compound	system	functional	remark	length of the shortest adsorbate-to-surface Zr-Ta bond [Å]
ZyALD (CpZr(NMe2)3) on clean Ta(110)	coverage 0.81 × 10¹⁴ cm⁻², molecular state	rev-vdW-DF2	partly dissociated, with a bond stretched by over 18%; at best metastable, as a reacted form is lower in r2SCAN+rVV10	3.01